Simulation summary

* TaIrSi(001) slab [No. 62], slab thickness = 10.9 Å: HSE06 (remark: doubtful: it includes the strain energy of another functional's geometry) E_surf 3.32 J/m²
* Sc4CS3 [No. 65]: PET-MAD-S 1.6 (machine-learned potential) mean atomic volume 16.6 A^3/atom
* TaNb2Rh3 [No. 123], neutral tantalum monovacancy, 24-atom supercell, referenced to the pure elements: r2SCAN defect formation enthalpy ΔHf 1.96 eV
* Fe5Pt4Ni4 [P-1], Ga substituting for Fe (next to 4 Fe, 3 Ni and 5 Pt), 1 in 10: PBEsol a 3.631 angstrom, lattice constant b 6.932 angstrom, c-axis lattice parameter 6.919 angstrom, ⟨d⟩ from the doped site to its 12 NNs 2.640 angstrom, per-atom volume change ΔV/V0 0.598 %
* alpha-FeSi2, sodium replacing iron, 25% Na substitution: MS-B86bl average DOS within approximately ±0.4 eV of the Fermi level 0.255 states/eV per atom, spin polarization around the Fermi energy 37.86 %, total magnetic moment per cell 2.986 Bohr magnetons, highest spin moment of any atom 1.193 Bohr magnetons
* VPt2Se4Te2 [No. 12], neutral tellurium monovacancy, 27-atom supercell: HSE12 total magnetic moment per cell 6.029 Bohr magnetons, highest spin moment of any atom 1.974 Bohr magnetons
* Ti3Al [P63/mmc], (10-10) surface, 9.9 Å film: LDA WF 3.43 eV
* TiNbCAs [No. 164], boron replacing carbon (next to 6 Nb), sublattice concentration 1/8: HSE06 average DOS within approximately ±0.4 eV of the Fermi level 0.213 states/eV per atom